DFT results

When the band of the Hf-O stretch of OH bonded to Hf (one mode per cell) at the reacting site after the step (O)2HfCl2* + H2O → (O)2HfCl(OH)* + HCl (earlier: HfCl4 binds at O-H and loses Cl as HCl, then the grafted group loses Cl as HCl to another O-H) on amorphous SiO2 with 4.1 OH per nm² (1.5 nm² cell) is calculated with r2SCAN+rVV10 (remark: not checked against measurements; one small patch, and a learned potential made the glass; the product may have lower forms; less sure, as it couples to atoms that were held), the per-cell infrared absorption intensity for light polarized normal to the surface is 130 km/mol.